Simulation summary

## a-InGaZnO₄, 11 O atoms (those within 4 Å of the defect) at an O vacancy (charge +2; the missing O was bonded to 3 In and 1 Ga; nearest metals In at 2.2 Å, Ga at 2.2 Å, In at 2.4 Å, In at 2.9 Å and Zn at 3.5 Å)
r2SCAN meta-GGA results
remark: not checked against measurements; a learned potential made the glass; without the cell's charged background, about 0.2 eV higher per unit of positive charge
mean initial-state O 1s binding-energy shift (relative to the same atoms without the defect): 0.14 eV